According to r²SCAN+rVV10, 3R-niobium diselenide in R3m, No. 160 (non-spin-polarized) has a density of 6.25 g/cm^3, an atomisation energy per atom of 5.05 eV/atom and a N(E_F) of 0.915 per eV per atom. Experiment gives NbSe2 (P63/mmc) a density of 6.28 g/cm³.